Si vacancy with added 2 H near the interface of nitrided SiO2 on 4H-SiC(11-20), 2.2 Å from interface 1, 4H-SiC side by DFT-HSE06 (remark: one site in one model; a broken-symmetry spin state; not checked against measurements) => energy released on binding 2 free H atoms at constant charge -1 8.67 eV